1. hydroxylated α-Al2O3(0001), with 15.3 bridging OH per nm², surface O atom (bonded to H and Al, and to Nb of the adsorbate; donating 2 H bonds to O; 0.2 Å above the adsorbate-free surface's top heavy atom) beside intact adsorbed Nb(OEt)5, coverage 0.73 per nm²: r2SCAN on r2SCAN+rVV10 geometries Bader effective charge of oxygen in the ground state -1.48 e, O Bader charge (core-hole state, incl. hole charge) -0.92 e
2. TiN(001)/m-ZrO2(010)/TiN(001) stack, O atom (bonded to 2 Zr at 1.92 to 2.07 Å and 1 Ti at 2.07 Å; 3.3 Å from the defect's centre; 2.0 Å into the monoclinic ZrO2(010) from the electrode's outer plane) at Cl on O's site (2.3 Å into the monoclinic ZrO2(010) from the electrode's outer plane) in a stack: r²SCAN (remark: one small model of the interface; the stack has a lower, rebuilt form; includes a wider rearrangement of the stack; the stack's own moments are left out) Bader atomic charge Q_B(O) in the electronic ground state -1.29 e, increase in electron population on the core-hole atom from states within about 1 eV of the Fermi energy -0.01
3. NH2- and NH-covered beta-phase Si3N4(0001) (6.0 and 6.0 per nm², respectively), O atom (in a molecule with no bond to the surface; bonded to C and Si; one of 3 alike) of intact adsorbed (3-aminopropyl)triethoxysilane, 0.67 nm⁻² coverage: r2SCAN on r2SCAN+rVV10 geometries Bader effective charge of oxygen in the ground state -1.40 e, O Bader charge (core-hole state, incl. hole charge) -0.79 e, increase in the adsorbate's Bader electron population with the core hole (an overestimate of the charge transfer) 0.05, spread of the O 1s initial-state shifts across like atoms (highest minus lowest) 0.06 eV
4. clean NiSi(010) (Pnma setting, b the shortest axis), O atom (bonded to C; O-C 1.19 Å; one of 2 alike) of intact adsorbed dicobalt hexacarbonyl tert-butylacetylene, 0.44 nm⁻² coverage: r2SCAN on r2SCAN+rVV10 geometries (remark: the thin slab distorts; the surface is metastable, as it has a lower form; partly dissociated, with a bond stretched by over 18%; a bond of the surface opens) Bader effective charge of oxygen in the ground state -1.13 e, O Bader charge (core-hole state, incl. hole charge) -0.74 e, increase in the adsorbate's Bader electron population with the core hole (an overestimate of the charge transfer) 0.85, spread of the O 1s initial-state shifts across like atoms (highest minus lowest) 0.39 eV
5. hydroxylated bixbyite In2O3(111) surface with 3.4 bridging OH groups per nm², O atom (in CH3O; bonded to C, and to 2 In of the surface) of the adsorbed product of the step OH* + MeOH → OMe* + H2O, 0.56 nm⁻² coverage: r2SCAN on r2SCAN+rVV10 geometries (remark: the product may have lower forms) Bader effective charge of oxygen in the ground state -1.23 e, O Bader charge (core-hole state, incl. hole charge) -0.73 e, increase in the adsorbate's Bader electron population with the core hole (an overestimate of the charge transfer) 0.29
6. rutile TiO2 [P42/mnm, No. 136], (Al_Ti–H_i) defect complex, q = 0: r²SCAN Bader atomic charge at a single O site (distance to defect centre: 1.0 Å) -1.39 e, Bader atomic charge at a single O site (distance to defect centre: 1.7 Å) -1.26 e, Bader atomic charge at a single O site (distance to defect centre: 2.1 Å) -1.28 e, Bader atomic charge at a single O site (distance to defect centre: 2.3 Å) -1.27 e, Bader atomic charge at a single Ti site (distance to defect centre: 2.5 Å) 2.33 e, O QTAIM charge (single atom, 2.7 Å from the defect centre, lower-valued of 2 site types there) -1.26 e
7. A-type La2O3, (Zr_La–V_La) defect complex, charge -2, atom: O with 1 Zr at 2.08 Å and 3 La at 2.48 to 2.92 Å, 2.1 Å from the defect: r²SCAN ground-state partial charge on oxygen from Bader analysis -1.39 e, change in O Bader charge relative to the perfect crystal 0.05 e
8. clean amorphous HfO2 surface, O atom (in C2H3O2; bonded to C; accepting an H bond from O) of reacted acetic acid (split into C2H3O2 (on Hf) and H (on O)), 0.84 nm⁻² coverage: r2SCAN on r2SCAN+rVV10 geometries (remark: one small patch, and a learned potential made the glass; other products may be lower) Bader effective charge of oxygen in the ground state -1.21 e, O Bader charge (core-hole state, incl. hole charge) -0.68 e, increase in the adsorbate's Bader electron population with the core hole (an overestimate of the charge transfer) 0.18
9. α-cristobalite SiO2(101) with 4.9 single silanols per nm², O atom (in C10H10LaO3; bonded to O and C; one of 2 alike) of the adsorbed product of the step O-La(C5H5)2* + O3 → O-La(C5H5)(C5H5O3)* (earlier: LaCp3 binds at O-H and loses Cp as CpH), coverage 0.61 per nm²: r2SCAN on r2SCAN+rVV10 geometries (remark: the product may have lower forms; less sure, as electrons probably drifted into a level that the hole pulls down) O Bader charge (core-hole state, incl. hole charge) -0.28 e, increase in the adsorbate's Bader electron population with the core hole (an overestimate of the charge transfer) 0.09
10. O-covered Ir(111) (0.25 ML, fcc sites, 2×2), surface O atom (bonded to Ir, and to Ti of the adsorbate; 0.8 Å above the adsorbate-free surface's top heavy atom) beside reacted TiBr4 (split into Br3Ti (on Ir and O) and Br (on Ir)), 0.98 nm⁻² coverage: r2SCAN on r2SCAN+rVV10 geometries (remark: other products may be lower) Bader effective charge of oxygen in the ground state -0.92 e, O Bader charge (core-hole state, incl. hole charge) -0.66 e
11. MgO(100) (clean surface), O atom (bonded to C and Si, and to Mg of the surface; one of 4 alike) of intact adsorbed Si(OEt)4, 0.71 nm⁻² coverage: r2SCAN on r2SCAN+rVV10 geometries Bader effective charge of oxygen in the ground state -1.39 e, O Bader charge (core-hole state, incl. hole charge) -0.81 e, increase in the adsorbate's Bader electron population with the core hole (an overestimate of the charge transfer) 0.12, spread of the O 1s initial-state shifts across like atoms (highest minus lowest) 0.06 eV
12. clean m-ZrO2(-111), O atom (bonded to C, and to Zr of the surface) of intact adsorbed CF3COOH, 0.75 nm⁻² coverage: r2SCAN on r2SCAN+rVV10 geometries (remark: at best metastable, as a reacted form is lower; a bond of the surface opens) Bader effective charge of oxygen in the ground state -1.27 e, O Bader charge (core-hole state, incl. hole charge) -0.73 e, increase in the adsorbate's Bader electron population with the core hole (an overestimate of the charge transfer) 0.33
13. hafnium zirconium oxide HfZrO4 [Pc, No. 7], (N_O–Sr_Hf) defect complex, -1 charge state, polar o-phase, Hf and Zr ordered on alternate (001) planes, O site with O–Hf = 2.12–2.24 Å (×2) and O–Zr = 2.15–2.26 Å (×2): r²SCAN Bader atomic charge at a single O site (distance to defect centre: 2.8 Å) -1.35 e, Bader atomic charge at a single Zr site (distance to defect centre: 2.8 Å) 2.63 e, O Bader charge (mean of 2 atoms, 3.0 Å from defect centre) -1.33 e, O Bader charge (mean of 2 atoms, 3.2 Å from defect centre) -1.32 e, Bader atomic charge at a single O site (distance to defect centre: 3.3 Å) -1.34 e, Bader atomic charge at a single O site (distance to defect centre: 3.7 Å) -1.31 e
14. clean bixbyite Y2O3(111) surface, surface O atom (bonded to H and 3 Y; 0.2 Å above the adsorbate-free surface's top heavy atom) beside reacted hexafluoroacetylacetone (enol) (split into C5HF6O2 (on Y) and H (on O)), 0.52 nm⁻² coverage: r2SCAN on r2SCAN+rVV10 geometries (remark: other products may be lower) Bader effective charge of oxygen in the ground state -1.41 e, O Bader charge (core-hole state, incl. hole charge) -0.86 e
15. InGaZnO4 (amorphous, 6.9 surface OH per nm²), surface O atom (bonded to Ga and Zn, and to Ta of the adsorbate; 0.9 Å below the adsorbate-free surface's top heavy atom) beside the adsorbed product of the step O-Ta(NtBu)(NEt2)2* + H2O → O-Ta(NtBu)(NEt2)(OH)* + HNEt2 (earlier: Ta(NtBu)(NEt2)3 binds at O-H and loses NEt2 as HNEt2), 0.86 nm⁻² coverage: r2SCAN on r2SCAN+rVV10 geometries (remark: one small patch, and a learned potential made the glass; the surface is metastable, as it has a lower form; the product may have lower forms) Bader effective charge of oxygen in the ground state -1.26 e, O Bader charge (core-hole state, incl. hole charge) -0.77 e
16. ZrSiO4 [I41/amd, No. 141], (F_O–La_Zr) defect complex, q = 0: r²SCAN Bader atomic charge at a single O site (distance to defect centre: 2.3 Å) -1.50 e, O Bader charge (mean of 2 atoms, 2.5 Å from defect centre) -1.50 e, O Bader charge (mean of 2 atoms, 2.6 Å from defect centre) -1.49 e, Bader atomic charge at a single Si site (distance to defect centre: 2.8 Å) 3.19 e, Bader atomic charge at a single Zr site (distance to defect centre: 3.0 Å) 2.75 e, O Bader charge (mean of 2 atoms, 3.3 Å from defect centre) -1.49 e
17. beta-Ga2O3, (C_O–Zn_Ga) defect complex, charge +3, on the O site with 3 Ga at 1.84 to 1.94 Å and the Ga site with 4 O at 1.84 to 1.87 Å, atom: O with 1 C at 1.29 Å and 1 Ga at 2.12 Å, 1.3 Å from the defect: r²SCAN ground-state partial charge on oxygen from Bader analysis -1.28 e, change in O Bader charge relative to the perfect crystal 0.03 e
18. Si(100)-(2×1), with one H on each dimer atom, O atom (in C4H10O2Sb; bonded to C and Sb; one of 2 alike) of the adsorbed product of the step Si-H* + Sb(OEt)3 → Si-Sb(OEt)2* + EtOH, coverage 0.85 per nm²: r2SCAN on r2SCAN+rVV10 geometries (remark: the product may have lower forms) Bader effective charge of oxygen in the ground state -1.18 e
19. m-phase HfO2(001) contacted on both sides by Ti3AlC(001), O atom (bonded to 1 Al at 1.90 Å and 2 Hf at 2.00 to 2.12 Å; 2.7 Å from the defect's centre; 1.9 Å into the monoclinic HfO2(001) from the electrode's outer plane) at a Ti vacancy (in the electrode's outer plane) in a stack: r²SCAN (remark: one small model of the interface; atoms move off their sites; the stack's own moments are left out) Bader atomic charge Q_B(O) in the electronic ground state -1.53 e, increase in electron population on the core-hole atom from states within about 1 eV of the Fermi energy 0.00
20. Pt(111) (clean surface), O atom (in O2; bonded to O, and to Pt of the surface) of reacted O3 (split into O2 (on Pt) and O (on Pt)), 0.94 nm⁻² coverage: r2SCAN on r2SCAN+rVV10 geometries (remark: other products may be lower) Bader effective charge of oxygen in the ground state -0.31 e, O Bader charge (core-hole state, incl. hole charge) -0.26 e, increase in the adsorbate's Bader electron population with the core hole (an overestimate of the charge transfer) 0.87
21. germanium (100) surface (2×1) whose dimers each carry one hydrogen atom and one OH group, with all the groups on the same side of the row, surface O atom (bonded to Ge, and to Hf of the adsorbate; 0.1 Å above the adsorbate-free surface's top heavy atom) beside reacted Hf(NMe2)4 (turned into C8H26HfN4O (with H2O from the slab, on Ge and O)), 0.78 nm⁻² coverage: r2SCAN on r2SCAN+rVV10 geometries (remark: other products may be lower) Bader effective charge of oxygen in the ground state -1.27 e, O Bader charge (core-hole state, incl. hole charge) -0.78 e
22. bare Mo(110), O atom (bonded to W, and to 3 Mo of the surface) of intact adsorbed WOCl4, coverage 0.89 per nm²: r2SCAN on r2SCAN+rVV10 geometries (remark: partly dissociated, with a bond stretched by over 18%; at best metastable, as a reacted form is lower) Bader effective charge of oxygen in the ground state -1.14 e, O Bader charge (core-hole state, incl. hole charge) -0.78 e, increase in the adsorbate's Bader electron population with the core hole (an overestimate of the charge transfer) 0.75